cubic perovskite NaTaO3 / DFT-LDA / relative energy E_rel (reference: Fd-3m structure) -91.39 meV atom⁻¹
stishovite (SiO2) / non-SCC DFTB (tight binding) / relative energy E_rel (reference: Fd-3m structure) 135.4 meV atom⁻¹
fluorite-type SnO2 / RPA@r2SCAN / relative energy E_rel (reference: Fd-3m structure) 6.69 meV atom⁻¹